{"formula": "bixbyite diindium trioxide", "case": "native O interstitial adjacent to a Mo dopant on an In site (Oᵢ–Mo_In), in its lowest form at each charge", "xc": "r2SCAN", "remark": "the supercell may bias an open shell's anisotropy; not checked against measurements", "lowest principal elastic dipole moment at charge 0 (positive sign: defect expands the lattice) [eV]": -1.7, "median of the three elastic dipole tensor eigenvalues for the defect with charge 0 (positive when the crystal tends to expand) [eV]": 2.6, "largest principal value of the elastic dipole tensor in charge state 0 (positive for lattice expansion) [eV]": 4.7}
{"formula": "H-capped Si(111) (one H per first-layer Si) functionalized with 7.8 I per nm² by displacement of H", "case": "recoil ejection of SiI from the surface, kick along the outward normal to the group SiI as a whole, which has 3 Si-Si bonds to the surface and whose Si lies 2.45 Å below the highest atom, 1.15 nm² cell at 0 K", "xc": "PBEsol on r2SCAN geometries", "remark": "the same calculation in r2SCAN missed its lab check on differences between elements' cohesive energies", "frozen-geometry removal energy E_rem of neutral SiI [eV]": 5.61}
{"formula": "the reaction CH3CO* → CH3* + CO* on Rh(111) precovered with 11.9 O per nm²", "case": "1.01 nm² cell", "xc": "r2SCAN+rVV10//rev-vdW-DF2", "remark": "the same calculation in rev-vdW-DF2 missed its lab check on clean surfaces' barriers; the slab's lower magnetic state isn't used", "reaction barrier measured from the adsorbed reactant [eV]": 1.26, "reverse reaction barrier with respect to separately adsorbed products [eV]": 1.75, "ΔEa,app (covered − clean), with gas-phase reference states [eV]": 1.03}
{"formula": "β-trisilicon tetranitride", "case": "N monovacancy adjacent to a C dopant on a N site (V_N–C_N), on the N site with 3 Si neighbours at a mean 1.74 Å and the N site with 3 Si neighbours at a mean 1.74 Å, net spin 1 μB at charge -1 and 0 μB at charge -2, in a metastable form at charge -1", "xc": "HSE06", "remark": "the pair isn't bound at some charges; such values missed their lab check", "E_rel (q = -1, from the q = -2 geometry) [eV]": 0.92, "Huang–Rhys factor in charge state -1, starting from the geometry of charge state -2": 18, "effective phonon energy ħΩ in charge state -1, along the -1/-2 configuration coordinate [meV]": 44, "E_rel (q = -2, from the q = -1 geometry) [eV]": 0.96, "Huang–Rhys factor in charge state -2, starting from the geometry of charge state -1": 17, "effective phonon energy ħΩ in charge state -2, along the -1/-2 configuration coordinate [meV]": 51}
{"formula": "cubic boron nitride", "case": "Fe interstitial (Feᵢ), charge -1, 1 unpaired electron", "xc": "HSE06", "remark": "from a small supercell, whose images affect the defect strongly", "on-site IFC of Fe (softest axis) [eV/Å²]": 31.2, "on-site force constant of Fe along the intermediate principal axis [eV/Å²]": 37.6, "on-site force constant of Fe along the stiffest direction [eV/Å²]": 76.4}
{"formula": "the reactant complex of the gas-phase oxidative addition RuH2(PF3)3 + HI → RuH3I(PF3)3", "case": "singlet", "xc": "PBE0-D3(BJ)//ωB97X-D3(BJ)", "remark": "not checked against measurements", "ΔH(298 K) relative to separated reactants [kJ mol⁻¹]": -87.9}
{"formula": "a single O adatom on bare β-Mo2N(001)", "xc": "rev-vdW-DF2", "remark": "the same calculation in r2SCAN+rVV10 missed its lab check on barriers", "adatom migration barrier for hopping in the most favourable direction [eV]": 0.388, "adatom migration barrier for hopping in the second most favorable direction [eV]": 0.519}
{"formula": "a-HfO₂-coated a-InGaZn₄O₇", "case": "O vacancy with added H (charge +3; 5.1 Å into the amorphous HfO2 from the interface; nearest its centre are H at 0.0 Å, O at 1.0 Å and O at 2.3 Å) in a stack", "xc": "PBEsol on HSE06 geometries", "remark": "atoms' shifts narrowly missed their lab check; one small model of the interface; includes a wider rearrangement of the stack; atoms move off their sites; the passivant doesn't stay bonded at the defect; the defect has rebonded away from its first site", "defect-induced initial-state O 1s core-level shift for one atom 2.7 Å from the defect center [eV]": 0.57, "defect-induced initial-state O 1s core-level shift for one atom 2.8 Å from the defect center [eV]": 0.69, "defect-induced initial-state O 1s core-level shift for one atom 3.1 Å from the defect center [eV]": 0.74, "defect-induced initial-state Hf 4f core-level shift for one atom 3.1 Å from the defect center [eV]": 0.21, "mean defect-induced chemical shift of the hafnium 4f binding energy (initial state, 2 atoms at 3.3 Å from the defect centre) [eV]": 0.32, "defect-induced initial-state O 1s core-level shift for one atom 3.5 Å from the defect center [eV]": 0.19}
{"formula": "diffusion of the pair of substitutional Ti and a vacancy on Cu sites along the (211) twin boundary in θ-CuAl2", "xc": "r2SCAN", "remark": "not checked against measurements; the defect's lowest form includes an antisite, and might come apart", "segregation energy relative to the same defect in bulk CuAl₂ (negative = favourable) [eV]": -0.77}
{"formula": "atomic I adsorbed on Si-terminated TaSi2(10-12) precovered with 7.9 Br per nm²", "case": "1.53 nm² cell", "xc": "rev-vdW-DF2", "remark": "the surface itself rearranges; the layer rearranges into a higher form than its reference, and a lower one may exist; an adsorbed state may be short-lived; the layer has a lower arrangement that the search missed; may include a further rebuilding of the surface", "Bader charge on the adsorbate (net) [e]": -0.33, "adsorption-induced work function change [eV]": -0.22, "upper end of the adsorbate's harmonic vibrational spectrum [1/cm]": 135}
{"formula": "amorphous indium-zinc oxide (1:3 In:Zn)", "case": "Zn atom (bonded to 4 O; 3.76 Å from the defect) at interstitial H (charge -1; as H on metal; nearest metals Zn at 1.6 Å, Zn at 1.7 Å, Zn at 2.7 Å, In at 2.9 Å and Zn at 3.2 Å)", "xc": "r2SCAN", "remark": "not checked against measurements; a learned potential made the glass; usually not the lowest form at this charge; includes a lasting rearrangement of the glass; without the cell's charged background, about 0.2 eV higher per unit of positive charge; with the core hole its sign may differ", "Zn 1s binding energy shift without final-state effects, relative to the Zn average in the defect-free film [eV]": -0.23, "initial-state chemical shift of the Zn 1s XPS binding energy from the same atom's defect-free value [eV]": 0.14}
{"formula": "zinc-doped ZrO₂ in the polar Pca2_1 phase, Zn on 3.12% of cation sites with compensating V_O on 1.56% of O sites", "case": "clamped to the polar phase's (001) plane at 0% biaxial strain, in its own lowest orientation, one quasi-random Zr31ZnO63 cell", "xc": "HSE06 on r2SCAN+rVV10 geometries", "remark": "not checked against measurements", "energy above the polar Pca2_1 film [meV per formula unit]": 0.0}